Computed values

When Au3SbSe4 [C2/c] is calculated with r2SCAN+rVV10, the E_form is -0.1 eV atom⁻¹. We ran r2SCAN+U on VCrO₄ [P2/c] and found that its E_form is -2.3 eV atom⁻¹. When Pd₄Ni₂Sc [P2₁/m] is calculated with r2SCAN meta-GGA, the E_form is -0.5 eV atom⁻¹. We ran r2SCAN+rVV10 on Ag2HfGeO5 [Pnma] and found that its E_form is -2.0 eV atom⁻¹. We ran r2SCAN+rVV10 on RuPoBr₆ [R3] and found that its E_form is -0.4 eV atom⁻¹. We ran r2SCAN+U on Co2RuO4 [Imma] and found that its E_form is -1.3 eV atom⁻¹. When HfPdBi₂O₆ [Ima2] is calculated with r2SCAN+rVV10, the E_form is -1.9 eV atom⁻¹. We ran r2SCAN+U on IrNi₂O₅ [C2/c] and found that its E_form is -1.0 eV atom⁻¹. We ran r2SCAN meta-GGA on MnBaO₃ [P6̄m2] and found that its E_form is -2.6 eV atom⁻¹. We ran r2SCAN+U on BaAg2MnO6 [P-1] and found that its E_form is -1.3 eV atom⁻¹. When VMn₂I₆ [Pnnm] is calculated with HSE06 hybrid DFT, the E_form is -0.9 eV atom⁻¹. When WCu₄Se₅ [P2/c] is calculated with r2SCAN+rVV10, the E_form is -0.3 eV atom⁻¹.